crystal & case & method & remark & result \\
\hline
polar o-phase (Pca21) HfO$_2$ (110) film with 5 layers of metal ions and vacuum on both sides & polar axis along c, clean surfaces & PBEsol on r2SCAN+rVV10 geometries & not checked against measurements & surface energy γ (mean of both faces) 1.80 J/m2; relative energy with the bulk monoclinic (P21/c) phase set to zero 879.0 meV per cation; bulk energy difference ΔE, parent phase minus monoclinic (P21/c) phase 60.0 meV per cation; unsigned vacuum potential jump ΔV$_{vac}$ between opposite faces 0.11 eV \\
slab model of the tetragonal Hf$_{0.5}$Zr$_{0.5}$O$_2$ (110) surface (P42/nmc, free-standing, 8 cation layers) & planes indexed in a 3.6 × 3.6 × 5.2 Å lattice, alternating hafnium and zirconium planes, 2 F replacing oxygen at each of 2 site(s) per 26 Å² per face & r2SCAN on r2SCAN+rVV10 geometries & not checked against measurements; it may have no barrier to the lower form; only metastable & surface energy γ (mean of both faces, relative to the crystal and free HF and H2O at 0 K) -1.56 J/m2; energy measured from bulk monoclinic (P21/c) and reservoirs of free HF and H$_2$O at 0 K -205.3 meV per cation; oxygen-to-fluorine substitution energy of the bare film per O replaced by 2 F (reactant HF, byproduct H$_2$O, negative if favorable) -2.720 eV; unsigned vacuum potential jump ΔV$_{vac}$ between opposite faces 0.07 eV \\
slab model of the antipolar orthorhombic Pbca ZrO$_2$ (100) surface (free-standing, 6 cation layers) & Miller indices referred to a 10.1 × 5.3 × 5.1 Å cell, NH substituted for O, 1 per 27 Å² surface cell on each side & LDA on r2SCAN+rVV10 geometries & not checked against measurements & surface energy γ (mean of both faces, relative to the crystal and free NH3 and H2O at 0 K) 2.83 J/m2; energy measured from bulk monoclinic (P21/c) and reservoirs of free NH$_3$ and H$_2$O at 0 K 813.7 meV per cation; bulk energy difference ΔE, parent phase minus monoclinic (P21/c) phase 26.4 meV per cation; energy per O-to-NH exchange on the clean film by reaction with NH$_3$ and loss of H$_2$O (products minus reactants) 1.468 eV \\